Calculated properties

A neutral Ga vacancy (site 2 of 4) in Al2AsGa4P5 [P3m1, #156] (36-atom simulation cell) was studied in optPBE-vdW, where its maximum local spin moment equals 0.253 μ_B. Within PBEsol, Pt substituting for Mo (site 2 of 2) in MoN [P6_3/mmc, #194] (1/16 substitution) is found to have a substitutional energy of 4.54 eV. AuCu2Sn3 [P-3m1, #164] was studied in optB88-vdW, where its average DOS within approximately ±0.4 eV of the Fermi level equals 0.325 states/eV per atom. Within PET-MAD-S 1.6 (machine-learned potential), the (100) surface of AsCsF4 [C2, #5] (19.0 Å thin film) is found to have a surface energy of 0.11 J/m^2. Within r2SCAN+SOC, the (100) surface of Ge3NbSiTi [C2, #5] (4.3 Å thin film) is found to have an average DOS within approximately ±0.2 eV of the Fermi level of 0.338 states/eV per atom. The (110) surface of W5Mo [P4/mmm] (8.9 Å film) was studied in PBEsol, where its surface energy equals 3.51 J/m^2. Within HSE06+D3, a two-dimensional crystal of In2Te5 [C2/m, #12] (number of layers: 2) is found to have an energy of cleavage of 0.21 J/m^2. Within LDA, β-As2Te3 is found to have a calculated occupied-unoccupied gap of 0.075 eV. A (010)-oriented slab of BeSe2Zn (~8 Å thick ({110} of the parent cubic lattice)) was studied in HSE06, where its IP equals 6.24 eV. Y substituting for La in BCo2LaP [I4mm, #107] (1/5 substitution) was studied in rVV10 (remark: doubtful: it includes the strain energy of another functional's geometry), where its substitutional energy equals 0.10 eV. Within sX-LDA, the (001) surface of CdO3Sr2 [Immm, #71] (10.4 Å thin film) (remark: doubtful: it includes the strain energy of another functional's geometry) is found to have a surface energy of 1.32 J/m^2. Within OFR2, S substituting for B (site 2 of 2) in beta-B2Mo (1/16 substitution) is found to have an average DOS within approximately ±0.4 eV of the Fermi level of 0.292 states/eV per atom.